Calculated properties

formula, space group, system, experimental value, functional, remark, calculated smallest direct gap [eV]
rhombohedral Pb4SnTe5, "R-3m, No. 166", ε_biax = -1% in the (0001) plane, "Pb0.8Sn0.2Te (alloy, Fm-3m): band gap 0.21 eV (300 K, p-type, electrolyte contact, near-surface region, capacitance-voltage extrapolation)", HSEsol, -, 0.879
orthorhombic Ga2O3, "Pbcn, No. 60", ε_biax = +1% in the (010) plane, "unstrained Ga2O3 (β, C2/m): smallest direct gap 4.9 eV (ARPES)", DSH, -, 5.531
monoclinic Ga4S2SeTe, "Cm, No. 8", ε_biax = +2% in the (100) plane, -, rVV10, doubtful: the gap is so narrow that the bands may be crossed or inverted, 0.150
orthorhombic Mg3N3Ta, "Cmcm, No. 63", -, -, HSE12, -, 0.172
trigonal CCa2F2N2, "P-3m1, No. 164", -, -, B1WC, -, 5.399
Ge2N2O, Cmc21, +1% uniaxial strain along [010], -, HSE, -, 4.529
monoclinic Ag2HgSSiTe3, "Cm, No. 8", -, -, HSEsol+SOC, -, 1.002
orthorhombic CdMgS2, "Pmn21, No. 31", "under uniaxial strain of +2.4% in the [001] direction, other dimensions fixed", -, GGA-PBEsol, -, 1.826